DFT results

RbAuBr$_3$ [C2/m] by r²SCAN+rVV10 -> Rb RMS displacement per axis at 298 K 0.226 Å, Au RMS displacement per axis at 298 K 0.147 Å, Br RMS displacement per axis at 298 K 0.194 Å
Ba(SCN)$_2$ [C2/c] by r2SCAN -> Ba RMS displacement per axis at 298 K 0.133 Å, C RMS displacement per axis at 298 K 0.156 Å, N RMS displacement per axis at 298 K 0.169 Å, S RMS displacement per axis at 298 K 0.228 Å
Y3NiAl3Ge2 [P-62m] by r2SCAN -> Y RMS displacement per axis at 298 K 0.073 Å, Ni RMS displacement per axis at 298 K 0.086 Å, Al RMS displacement per axis at 298 K 0.083 Å, Ge RMS displacement per axis at 298 K 0.076 Å